compound  symmetry  theory  remark  NaZnAs–NaHgAs mixing energy (P4/nmm endmembers as reference) [meV atom⁻¹]
ordered NaZn₀.₂₅Hg₀.₇₅As  #121  r2SCAN+SOC  doubtful: it includes the strain energy of another functional's geometry  9.904